DFT results

amorphous InGaZnO4 of low density (5.53 g/cm³), O atom (neighbours Ga at 1.83 Å (which has 4 O), Zn at 1.91 Å (4 O), In at 2.13 Å (5 O); 3.3 Å from the defect) at an O vacancy holding one H (charge -1; as H on metal; the missing O was bonded to 1 Ga and 2 Zn; nearest metals Ga at 1.6 Å, Zn at 2.4 Å, Zn at 2.8 Å, Zn at 3.3 Å and Ga at 3.3 Å) by LAK on r2SCAN geometries (remark: such values missed their lab check; a learned potential made the glass; metals trap two of the electrons, and in HSE06 such forms are almost never as stable as charge +1) => quadrupole coupling C_Q of ¹⁷O 3.35 MHz, field-gradient asymmetry η 0.81